compound & symmetry & functional & volume [Å³/atom] \\
\hline
BaLaCrO4 (barium lanthanum chromium oxide) & I4mm & r²SCAN+U & 14.1 \\
LiBe2GaSe4 (lithium beryllium gallium selenide) & I-4 & HSE06 hybrid DFT & 19.7 \\
ordered Rb1.5Na0.5PdH2 & P2_1/m & r2SCAN meta-GGA & 21.6 \\
Tl2HgO2 (thallium mercury oxide) & P-3m1 & r²SCAN+rVV10 & 22.2 \\
Ra2AcBiO6 (radium actinium bismuth oxide) & Fm-3m & DFT (PBEsol) & 18.1 \\
Ag5Fe3O8 & R-3m & r²SCAN+U & 12.9 \\
CrOsO4 & P2/c & r²SCAN+U & 10.3 \\
PbCoF6 (lead cobalt fluoride) & R-3 & DFT (PBEsol) & 13.9 \\
intermetallic CaMgZn & Pnma & DFT (PBE) & 24.9 \\
BaCuS2 (barium copper sulfide) & Cmce & r2SCAN meta-GGA & 21.8 \\
intermetallic Cr2Os & Fd-3m & DFT (PBE) & 12.4 \\
intermetallic Zr2Re3Ru & P6_3/mmc & DFT (PBE) & 17.3 \\